DFT results

| Formula | Space group | Case | experiment | Theory | Remark | Static permittivity |
|---|---|---|---|---|---|---|
| Ca2AuN | R-3m | - | - | DFT-PBEsol | doubtful | 20.9 |
| SrLaPSe | R3m, No. 160 | biaxially strained by -0.8% in the (0001) plane | - | DFT-PBEsol | doubtful | 20.2 |
| wolframite-type magnesium wolframate | P2/c, No. 13 | +3.38% [100]/[010] shear strain | unstrained MgWO4 (P2/c): static permittivity 18 (298 K, eps22 component, 5-500 kHz) | r²SCAN+D3(BJ) | - | 13.1 |
| Cs₂NaGaF₆ | Fm-3m, No. 225 | - | - | DFT-PBEsol | - | 7.4 |
| YCuS2 | R-3m | - | - | DFT-PBEsol | - | 10.5 |
| Rb₂Na₂SeTe | P4mm, No. 99 | lattice parameters set to K₂Na₂SeTe values | - | DFT-PBEsol | - | 7.7 |
| Ba₂SH₂ | P-3m1, No. 164 | pressure: 4.5 GPa | - | DFT-PBEsol | - | 9.8 |
| CaAl₂Se₄ | I422, No. 97 | - | - | DFT-PBEsol | - | 13.8 |
| SrCuBiSe₃ | P2₁/m, No. 11 | - | - | DFT-PBEsol | doubtful | 27.7 |
| NaCd₂InSe₃S | Cm, No. 8 | lattice parameters set to NaCd₂GaSe₃S values | - | DFT-r2SCAN | - | 8.4 |
| K3HCl2 | P-3m1 | +0.75% uniaxial strain along [11-20] | - | DFT-PBEsol | - | 6.3 |
| BaCa3Se4 | P4/mmm | - | - | SG4 | - | 15.4 |
| BaCdOS | P6₃mc, No. 186 | - | - | PBEsol+U | - | 11.6 |
| BaB₂ZrS₃O₃ | P1, No. 1 | - | - | DFT-PBEsol | - | 12.2 |
| Li₄OBr₂ | I4/mmm, No. 139 | - | - | DFT-PBEsol | - | 12.2 |
| Fr2KH3 | I4/mmm | - | - | DFT-r2SCAN | - | 17.1 |